According to DFT (PBEsol), a kink in the [-111]-directed step bounding the (211) terrace of cubic Mo (Im-3m) (calculated on vicinal (15 7 10) with 11.6 Å wide terraces and a kink–kink distance of 8.1 Å, no reconstruction) has a kink relaxation energy (unrelaxed minus relaxed) of 154 meV and an excess broken bonds per kink over a straight step (bond length ≤ 3.25 Å) of 1.33.
At the DFT (PBEsol) level, a step kink (close-packed steps, A/B alternating) on the (0001) surface of hexagonal Ti (P6_3/mmc) (no reconstruction, from the (-1 3 -2 18) vicinal surface with 9.0 Å wide terraces and a kink-kink distance of 7.2 Å, average of A- and B-type steps) shows a kink relaxation energy (unrelaxed minus relaxed) of 43 meV and an excess broken bonds per kink over a straight step (bond length ≤ 3.41 Å) of 1.